BEEF-vdW predicts that tetragonal Mn3Ga (at 4 gigapascals) has a magnetic moment of 1.3 Bohr magnetons per atom. Measurements on Mn3Ga (tetragonal D0_22, I4/mmm) at ambient pressure find a saturation moment per atom of 0.25 μB (approximate value).
DFT (PBEsol) gives MnPd4Cu3Ni (Fmm2, No. 42) a magnetic moment of 0.5 Bohr magnetons per atom.
r2SCAN meta-GGA gives Mn3Ge (Pm-3m, No. 221) (+1.5% uniaxial deformation along [001]) a magnetic moment of 2.3 Bohr magnetons per atom. When unstrained Mn3Ge (D0_22, I4/mmm) is measured, the saturation moment per atom is 0.23 μB (298 K, composition Mn3.4Ge).
DFT (PBEsol) gives Fe2Pb (P-3m1, No. 164) a magnetic moment of 1.5 Bohr magnetons per atom.
DFT-LDA gives FeCo2Ni9 (P4/mmm) (at 2 GPa) a magnetic moment of 0.9 Bohr magnetons per atom.
r2SCAN meta-GGA gives CoGaB2O6 (R-3, No. 148) (ferromagnetic (10-10) planes stacked antiferromagnetically) a magnetic moment of 0.0 Bohr magnetons per atom.
PBEsol+SOC gives TmMg3 (Pm-3m, No. 221) (using the TmIn3 cell parameters) a magnetic moment of 0.3 Bohr magnetons per atom.
DFT-LDA predicts that LaCoPtSi2 (P4/nmm, No. 129) has a magnetic moment of 0.1 Bohr magnetons per atom.
DFT-LDA predicts that Ir3Co4Pt (P4mm, No. 99) has a magnetic moment of 0.6 Bohr magnetons per atom.
HSE06 hybrid DFT gives V2CrTe6 (C2/m, No. 12) a magnetic moment of 0.6 Bohr magnetons per atom.
AM05+SOC gives antiperovskite tetracobalt nitride a magnetic moment of 1.2 Bohr magnetons per atom.
TASK gives SrVF6 (Fm-3m, No. 225) a magnetic moment of 0.1 Bohr magnetons per atom.